Calculated properties

Crystal	Symmetry	System	Method	Remark	Result
Ca2SbTaO6	I4/m	-	PBE	-	orientationally averaged effective hole mass (harmonic average) 0.386 m₀
wurtzite AlN	P63mc	-	revPBE+D3	-	orientationally averaged effective hole mass (harmonic average) 0.659 m₀
Tl$_2$MoO$_6$	P$\bar{3}$1m	-	PBEsol	-	orientationally averaged effective hole mass (harmonic average) 1.257 m₀; shear modulus (VRH average) 55.99 GPa; Young's modulus (Voigt–Reuss–Hill average) 150.7 GPa; elastic modulus C$_{11}$ 256.0 GPa; elastic modulus C$_{12}$ 135.4 GPa
Al2TaNbN4O2	P1	-2.4% uniaxial strain along [100]	PBE	doubtful	orientationally averaged effective hole mass (harmonic average) 2.322 m₀